DFT results

With transition-state theory on r2SCAN+rVV10, we obtain for the reaction WCl5 → WCl5* (in which the surface's Si-N bond parts) on amorphous Si3N4 with 4.3 NH2 and 4.3 NH per nm² (1.16 nm² cell, gas at 10 Pa) (remark: this method missed its lab check on sticking probabilities; includes a surface proton's move; its edge-sharing tetrahedra may be unusually reactive; one patch of a glass that a learned potential made; the slab has a lower form; with estimated vibrations) a lg(A/s⁻¹) for the forward reaction of the adsorbed reactant, T = 250 °C of 12.9 and a log10 k_fwd (k_fwd in s⁻¹, adsorbed reactant) at 250 °C of 1.6.

Calculations on randomly placed Zr atoms on Al sites in Al3Zr (I4/mmm) (D023 structure, 12.0 per 100 lattice sites, or 16% of the Al sites) with LDA on PBEsol geometries yield an electronic density of states at the Fermi energy, N(EF) of 0.54 states/(eV atom).

Calculations on the gas-phase dissociation MoClI⁺ → MoI⁺ + Cl with ωB97M-V//ωB97X-D3(BJ) (remark: not checked against measurements) yield a dissociation energy D_0 of 3.20 eV.

With CCSD(T)//ωB97X-D3(BJ), we obtain for gaseous GeH3Br (name: bromogermane) a vertical IE of 10.57 eV.

With ωB97X-D3(BJ), we obtain for gaseous Ru(EtCp)Me(CO)2 (name: dicarbonyl(ethylcyclopentadienyl)(methyl)ruthenium) a zero-point vibrational energy (ZPVE) of 5.374 eV.

With RPBE//rev-vdW-DF2, we obtain for the reaction Ru(cymene)(chd)(g) + 5 H2(g) → Ru(s) + 8 C2H4(g) (chd: 1,3-cyclohexadiene, cymene: p-cymene) (remark: this method missed its lab check, putting depositions too far uphill) an electronic energy change of the reaction, ΔE of 1.06 eV, a Gibbs reaction energy at 200 °C, all gases at 1 bar each of -1.20 eV, a Gibbs reaction energy at 300 °C, all gases at 1 bar each of -1.75 eV and a Gibbs reaction energy at 400 °C, all gases at 1 bar each of -2.27 eV.

With transition-state theory on HSE06-D3(BJ)//r2SCAN+rVV10, we obtain for the reaction O-H* + Hf(NMe2)4 → O-Hf(NMe2)3* + HNMe2 (Hf(NMe2)4 = tetrakis(dimethylamido)hafnium) at a full inhibitor layer of aniline (bound by aniline + OH* → C6H6N* + H2O; 3.9 per nm²), less one molecule per cell, on amorphous Ta2O5 with 4.7 OH/nm² (10 Pa gas pressure, 1.27 nm² cell) (remark: not checked against measurements; from a constrained structure, not a true saddle; one patch of a glass that a learned potential made; the slab has a lower form; the top may be a constrained point on the way into the layer; with estimated vibrations) an Arrhenius activation energy at 250 °C, relative to the adsorbed state of 0.29 eV, a log10 k_fwd (k_fwd in s⁻¹, adsorbed reactant) at 250 °C of 5.6, a base-10 logarithm of the reverse rate coefficient in s⁻¹ at 250 °C of 2.7 and a log10 of the reaction probability per surface collision at 250 °C of -6.7.

Calculations on TaFeP (Pnma) (relaxed using the r2SCAN functional, b the shortest axis and c the longest) with LAK + Boltzmann transport with a constant relaxation time (remark: the same calculation in r2SCAN missed its lab check on Hall coefficients for a constant mean free path) yield a weak-field ordinary Hall coefficient at 295 K with the magnetic field along the a axis of -8.65 ×10⁻¹⁰ m³/C, a weak-field ordinary Hall coefficient at 295 K with the magnetic field along the b axis of 3.27 ×10⁻¹⁰ m³/C, a 295 K low-field ordinary Hall coefficient (B along c, electrons negative, holes positive) of -10.3 ×10⁻¹⁰ m³/C and a directional mean of the ordinary Hall coefficient for ωcτ ≪ 1 at 295 K (RH < 0 for electrons) of -5.24 ×10⁻¹⁰ m³/C.

With r2SCAN+rVV10, we obtain for the reaction N-H* + ZrCl4 → N-ZrCl3* + HCl (first ligand exchange) on (NH2 + H)/Si(100)-(2×1) at one pair per dimer with all NH2 along the same edge of the row (calculated in a cell of 1.18 square nanometers) (remark: its k-points omit Γ, so the gap may be too wide) a pre-reaction HOMO level of the slab relative to E_vac of -4.54 eV, a slab LUMO energy relative to vacuum before the reaction step of -3.02 eV, a highest occupied level of the slab relative to the vacuum level after the reaction and removal of any gaseous product of -5.68 eV and a post-reaction slab LUMO (vs. vacuum, any volatile product removed) of -4.16 eV.

With DFT (r2SCAN), we obtain for the Li_Hf defect in hafnia (HfO2) (Pca21) a lithium Bader net charge at a total defect charge of 0 of 0.91 e, a lithium Bader net charge at a total defect charge of -1 of 0.91 e and a lithium Bader net charge at a total defect charge of -3 of 0.92 e.

Calculations on pseudomorphic Ag on Pt(100) (2 monolayers) with r2SCAN+rVV10 yield a work function (WF) of 4.33 eV, a minimum first-layer–substrate Pt distance of 2.86 angstrom, a Bader atomic charge averaged over the first layer of 0.15 e, a magnitude of the Hirshfeld spin moment per top-layer atom of 0.00 μ_B and a d-band center of the top layer relative to the Fermi level of -4.40 eV.

Calculations on the [010]-oriented step edge on the (100) face of aluminum (Al) (Fm-3m) (non-reconstructed (501) vicinal slab, 1 ML step height, 10.0 Å terrace width) with r2SCAN+rVV10 on rescaled PBEsol geometries (remark: this method missed its lab check; not converged with the slab's thickness or the k-mesh) yield a ledge formation energy per edge repeat unit of 253 meV and a step energy per unit length of 63.6 meV/Å.